First-principles data

1. an O vacancy near the interface of orthorhombic HfO2(100) on amorphous SiO2, 0.3 Å into the orthorhombic HfO2 from interface 1: HSE (remark: one site in one model; includes a wider rearrangement of the stack; this method missed its lab check) defect charge transition energy (+2/0) above the valence band edge of orthorhombic HfO2 3.82 eV
2. elementary step AlH2(acac)* → AlH2* + acac* over the Pt(111) slab, acac: acetylacetonate: harmonic transition-state theory on rev-vdW-DF2 (remark: this method missed its lab check on barriers; a bond is so stretched that an adsorbate may be little more than its pieces; the path may rise further; only an estimate, as no saddle converged; further bonds break past the saddle) log10 of the backward rate constant in site⁻¹ s⁻¹ at 300 °C and unit coverages 1.8
3. initially bare rutile SnO2(110), after adsorbing 4.7 H per nm², 1.29 nm² cell: r2SCAN+rVV10 (remark: a rebuilt layer, which a real surface needn't reach; electrons probably enter the slab's conduction band, so it's sensitive to the cell and method; from a provisional projection; sensitive to the slab's thickness) average H–O ICOHP of added H bonded to 1 O -9.22 eV, average H–O ICOBI of added H atoms coordinated to 1 O 0.79
4. gas-phase protolytic ligand exchange SiH2(N(CH3)2)(OH) + H2O → SiH(N(CH3)2)(OH)2 + H2: ωB97X-D3(BJ) length of the newly formed Si–O bond in the first product 1.64 angstrom, Si–O Mayer bond order in the first product (new bond) 1.25, net atomic charge of Si in the first product by Hirshfeld partitioning 0.47 e, H–H bond distance (new bond, second product) 0.76 angstrom, MBO of the newly formed H–H bond in the second product 1.00
5. aminated m-HfO2(001) (3.8 μ-NH2 nm⁻², 3.8 μ-OH nm⁻²), As atom (bonded to 3 H, and to Hf of the surface) of intact adsorbed AsH3, coverage 0.95 per nm²: PBEsol ΔSCF on r2SCAN+rVV10 geometries (remark: not checked against measurements; the surface is metastable, as it has a lower form) As 3d5/2 XPS peak shift in binding energy, referenced to As with 3 bonded H neighbours in AsH3 vapour -1.19 eV
6. diamond-cubic Ge, V(Ge)–H(i) pair, at the measured lattice, charge 0, spin 1/2, about Cs symmetry, nucleus: Ge with 4 Ge at 2.45 Å, 4.14 Å from the atom with the most spin: DD-PBE0 on HSE06 geometries (remark: probably depends on the cell's size; sensitive to the k-mesh; rough, as it's sensitive to the k-mesh; the isotropic part lacks core polarization) ⁷³Ge Fermi contact hyperfine interaction -5.48 MHz, b(⁷³Ge) (hyperfine tensor with A∥ = a + 2b) -1.85 MHz
7. the aqueous equilibrium [Cr(CH3N5)(OH)(H2O)4]²⁺ + CH2N5⁻ ⇌ [Cr(CH3N5)2(OH)2(H2O)2]⁺ + H2O, ligand, in any protonation state: 5-aminotetrazolate: LC-ωPBE-D3(BJ)/SMD//B3LYP-D4 with no outer waters (remark: the same calculation in ωB97M-V/SMD missed its lab check; the method's mean absolute error on like measurements is 10.4 log units) log stability constant (log₁₀ K) at 25 °C 11.1
8. reactant complex (RC) for Sc(N(CH3)2)3 + O → Sc(CH3NCH2)(N(CH3)2)2 + OH, a gas-phase abstraction, triplet: PBE0-D3(BJ)//ωB97X-D3(BJ) (remark: not checked against measurements) ΔH_298 with respect to the isolated reactants -245.5 kJ/mol
9. ZnTe in F-43m, Cl(Te)–P(Te) pair, charge 0, Cs symmetry, local vibrational mode: the 6th highest of 9, mostly of atoms other than the defect's P and Cl, in a phonon gap: r²SCAN (remark: its lab check passed, but had no case like this) harmonic frequency 150 cm⁻¹, harmonic frequency for ³⁷Cl substituted for ³⁵Cl on the defect Cl 150 cm⁻¹
10. bare cubic TaN(100), distorted, etch step CH3F(g) → CH3 (on 1 Ta) + F (on 1 Ta) (CH3F breaking its C-F bond), 1.54 nm² cell: RPBE//r2SCAN+rVV10 (remark: not checked against measurements; its electronic state is in doubt; the ideal slab's distortion is peculiar to this cell) barrier height measured from the adsorbed state 0.44 eV, ΔETS (relative to the separated reactants) 0.84 eV, activation barrier in the reverse direction 3.16 eV, largest cumulative energy rise between any state and a later one on the reaction pathway 0.84 eV
11. Ru(CO)4 adsorbed on Ru(0001) precovered with 7.9 CO per nm², 1.02 nm² cell: RPBE//rev-vdW-DF2 (remark: the same calculation in rev-vdW-DF2 missed its lab check on clean surfaces; a ligand is bound by another atom than usual) surface binding energy of the adsorbate, Eb (negative if bound) -0.32 eV
12. NbB2 in P6/mmm, Al(Nb) defect: PBEsol on r2SCAN geometries (remark: not checked against measurements) solution energy of Al relative to bulk Al and bulk Nb 2.38 eV
13. alpha-quartz SiO2(10-10) carrying 7.6 vicinal silanols per square nanometre, band of the O-H stretch of hydrogen-bonded OH bonded to Hf and Si (the lower in wavenumber of 2 such; one mode per cell) at the reacting site after the step O-H* + HfCl4 → O-HfCl3* + HCl, 1.3 nm² cell: rev-vdW-DF2 (remark: the product may have lower forms) d_avg of the bonds involved in the stretching mode 1.000 angstrom
14. anatase TiO2, Hf(i) migration, path: the lowest for long-range travel, charge +4: HSE (remark: not checked against measurements) ΔP_min, lowest principal value of the transition-state elastic dipole tensor less the orientational average of the ground-state one (P > 0 for expansion) -13.0 eV, middle principal value of the elastic dipole difference between the transition state and the orientational average of the ground state, positive for expansion -3.2 eV, largest principal value of the saddle-point elastic dipole tensor relative to the orientationally averaged ground-state dipole tensor (positive for lattice expansion) 6.0 eV
15. Cu(110) (clean surface), ordered monolayer of the carboxylic acid C19H38O2 (R-COOH → RCOO* + ½ H2, R = octadecyl), 5.58 molecules per nm², 1 per cell: rev-vdW-DF2 (remark: this kind of calculation missed its lab check; such changes were mostly too negative; a thicker slab binds a little more weakly) Φ_coated − Φ_uncoated -0.13 eV
16. Si(100)-(2×1):F with F–Si–Si–F dimers, C atom (in C2H5O; bonded to 3 H and C) of reacted Si(OEt)4 (split into C6H15FO3Si (with F from the slab, with no bond to the surface) and C2H5O (on Si)), coverage 0.85 per nm²: HSE06 ΔSCF on r2SCAN+rVV10 geometries (remark: its lab check passed, but had no case like this; other products may be lower) EB(C 1s) (adsorbate-free surface E_vac = 0, calibrated to one experimental line) 290.09 eV
17. zinc-blende GaAs in F-43m, Ag(Ga) defect, charge -1, spin 1/2, about C1 symmetry, nucleus: As with 4 Ga at 2.46 to 2.47 Å, 3.96 Å from the atom with the most spin: HSE (remark: sensitive to the k-mesh; rough, as it's sensitive to the k-mesh) ⁷⁵As nuclear quadrupole coupling constant -8.03 MHz, η_EFG 0.81
18. NaCl in Fm-3m, in tension along [110], other stresses relaxed: r²SCAN energy relative to the unstrained structure at 1% tensile strain 0.3 meV atom⁻¹, energy relative to the unstrained structure at 2.5% tensile strain 1.8 meV atom⁻¹, energy relative to the unstrained structure at 5% tensile strain 6.5 meV atom⁻¹, energy relative to the unstrained structure at 7.5% tensile strain 13.8 meV atom⁻¹, energy relative to the unstrained structure at 10% tensile strain 23.5 meV atom⁻¹, energy relative to the unstrained structure at 12.5% tensile strain 35.2 meV atom⁻¹
19. 4H-SiC, P(Si)–F(i) pair, 4H polytype, charge +1, spin 1/2, on the quasi-cubic site of Si, about C1 symmetry, nucleus: Si with 4 C at 1.87 to 1.89 Å, 4.39 Å from the atom with the most spin: HSE (remark: this charge is never the stable one; the isotropic part lacks core polarization) ²⁹Si isotropic hyperfine coupling constant -15.8 MHz, ²⁹Si anisotropic hyperfine parameter b (with A∥ = a + 2b) -2.76 MHz
20. zinc-blende CdTe in F-43m, Zn(Cd) defect, in its lowest form at each charge: r²SCAN (remark: not checked against measurements) diagonal component of the isotropic elastic dipole tensor, P11 = P22 = P33 (charge state 0, positive for lattice expansion) -3.7 eV
21. iridium cluster (3 atoms) on α-phase Al2O3(0001) (fluorinated, 15.3 μ-F per nm²), unreacted with the surface: r2SCAN+rVV10 (remark: this method missed its lab check) ΔE(upright or heaped − flat-lying) -0.20 eV
22. the gas-phase oxidative addition Ir(C2H4)(acac) + CH3CH2I → Ir(C2H4)(C2H5)(acac)I, acac: acetylacetonate: PW6B95-D3(BJ)//ωB97X-D3(BJ) (remark: the same calculation in ωB97M-V missed its lab check on transition metals' reaction enthalpies) ΔHr(T = 298 K) -216.0 kJ/mol
23. HfS2/CuGaP2Se6 heterostructure (monolayer on polar monolayer), √3×√3 on 1×1 cells, rotated by 30°, the polar layer strained to fit, the polar layer's dipole towards HfS2, which lies on its side with the Cu: optB86b-vdW (remark: not checked against measurements; the polarity is only the starting one, as the polar layer doesn't keep both; sensitive to the choice of valence shells) interlayer E_bind 22.63 meV Å⁻², perpendicular distance between facing atomic planes of neighbouring layers 3.090 angstrom
24. wurtzite GaN in P63mc, B on Ga's site next to interstitial Be, charge +2, Cs symmetry, local vibrational mode: the 6th highest of 13, mostly of atoms other than the defect's B and Be, in a phonon gap: r²SCAN mode kinetic energy fraction on the defect B 0.02
25. breaking of the silicon-silicon bond in Si(SiH3)F2-SiH3 (a molecular model of silicon) by the HF2⁻ ion in water, 2 further explicit waters, etchant at 1 mol/L, associative path: ωB97M-V/C-PCM//B3LYP-D4 (remark: this method missed its lab check) Gibbs free energy of association of the separated reactants into the reactant complex at 25 °C 15.7 kJ/mol, ΔG of the first intermediate (adduct) vs. separated reactants at 25 °C -5.1 kJ/mol, Gibbs energy change from the separated reactants to transition state 2 (Si–Si bond scission) at 25 °C 55.3 kJ/mol, relative Gibbs energy ΔG of INT2 (bond cleaved, incoming group bound to the central atom, 25 °C, separated reactants as zero) 46.4 kJ/mol, G(product complex) − G(separated reactants) at 25 °C -139.7 kJ/mol
26. Ti(0001) (clean surface), ordered monolayer of the phosphonic acid C18H39O3P (R-PO(OH)2 → RPO3H* + ½ H2, R = octadecyl), 3.85 molecules per nm², 2 per cell: rev-vdW-DF2 (remark: this kind of calculation missed its lab check; r2SCAN+rVV10's magnetism here may be an artefact; such tilts were far too large; a packing that reacted further is lower, so the layer may not last; without spin, though the layer may be magnetic) average cant angle of the tails, measured from the surface normal 49 °
27. gaseous ZrCl2, name: zirconium dichloride: binary-encounter-Bethe (BEB) theory on G0W0 levels//ωB97X-D3(BJ) (remark: not checked against measurements) electron-impact TICS at 8 eV 0.0618 Å², electron-impact TICS at 10 eV 0.596 Å², electron-impact TICS at 12 eV 1.11 Å², electron-impact TICS at 15 eV 3.26 Å², electron-impact TICS at 20 eV 6.32 Å², electron-impact TICS at 30 eV 9.83 Å²
28. β-Si3N4(0001) functionalized with NH2 at 6.0/nm² and NH at 6.0/nm², band of the C-C stretch of CH3 bonded to C (mixed with the rock of CH3 bonded to C; bend of CH bonded to two C and Ru; one mode per cell) at the reacting site after the step N-H* + Ru(EtCp)(dmpd) → N-Ru(EtCp)* + Hdmpd (dmpd = 2,4-dimethylpentadienyl), 1.5 nm² cell: GGA-PBEsol (remark: such values missed their lab check in r2SCAN+rVV10; the product may have lower forms) harmonic vibrational frequency 960 cm⁻¹
29. gaseous NbF5(NHMe2), name: (dimethylamine)pentafluoroniobium: ωB97X-D3(BJ) shortest centre–ligand Nb–F bond distance 1.848 angstrom, maximum centre-to-ligand Nb–F distance 1.874 angstrom, Nb–N distance 2.327 angstrom, smallest ∠(F–Nb–F) 88 °, widest F–Nb–F angle 163 °, min ∠F-Nb-N 79 °
30. reaction Ru(acac)3* → Ru(acac)2* + acac* on Al-terminated RuAl(100) precovered with 1.9 CH3CH(CH2)CH3 per nm², 1.61 nm² cell, acac: acetylacetonate: r2SCAN+rVV10//rev-vdW-DF2 (remark: the same calculation in rev-vdW-DF2 missed its lab check on clean surfaces' barriers; a lower path may have been missed; any barrier to entering the layer is left out; no saddle, and the path may rise further) apparent barrier along the proposed path, referenced to the gas-phase reactant -2.92 eV
31. ZrSiO4 in I41/amd, N on O's site next to P on Si's site, charge -1, spin 1/2, about C1 symmetry, nucleus: P with 3 O at 1.55 to 1.57 Å and 1 N at 1.56 Å, part of the defect, 3.68 Å from the atom with the most spin: HSE (remark: this charge is never the stable one; the isotropic part lacks core polarization) ³¹P principal hyperfine coupling constant (smallest in magnitude) -0.02 MHz, ³¹P hyperfine parameter Ayy (principal value of intermediate magnitude) -1.48 MHz, ³¹P A-tensor principal component of greatest magnitude 4.66 MHz
32. amorphous GeSe, reaction Ge-Ge + HCl → Ge-Cl + H-Ge of one molecule with one Ge-Ge bond, at the bond with the lowest transition state found: rev-vdW-DF2 on r2SCAN+rVV10 geometries (remark: barely checked against measurements; a learned potential made the glass; probably about 0.2 eV too low, to judge by coupled cluster on molecules; the molecule may have easier ways to react; the attacked bond doesn't fully break) activation energy relative to the molecule's lowest-energy state next to the bond 0.82 eV